r²SCAN gives Y3Pd4In4 in Immm a permittivity at 633 nm (ε1) of -3.0 and a permittivity at 633 nm (ε2) of 14.